Simulation summary

[ωB97X-D3(BJ)] saddle point for the gas-phase Ta(NH2)3Cl2 + NH3 → Ta(NH2)4Cl + HCl protonolysis reaction, along the singlet reaction coordinate: Ta-Cl distance (breaking bond) = 3.63 Å, Ta-Cl Mayer bond order (breaking bond) = 0.13, H-N distance (breaking bond) = 1.54 Å, H-N Mayer bond order (breaking bond) = 0.23, Ta-N distance (forming bond) = 2.08 Å, Ta-N Mayer bond order (forming bond) = 0.90
[ωB97X-D3(BJ)] saddle point for the gas-phase Ta(CH3)3Cl2 + HBr → Ta(CH3)3BrCl + HCl protonolysis reaction, along the singlet reaction coordinate: Ta-Cl distance (breaking bond) = 2.59 Å, Ta-Cl Mayer bond order (breaking bond) = 0.59, H-Br distance (breaking bond) = 1.67 Å, H-Br Mayer bond order (breaking bond) = 0.49, Ta-Br distance (forming bond) = 2.78 Å, Ta-Br Mayer bond order (forming bond) = 0.52